DFT results

Within rev-vdW-DF2, O$_3$ on clean TaC(100) (non-dissociative adsorption, θ = 0.78 nm⁻²) (remark: at best metastable, as a reacted form is lower in r2SCAN+rVV10) is found to have a closest bonding distance of adsorbate O to surface Ta of 1.96 Å.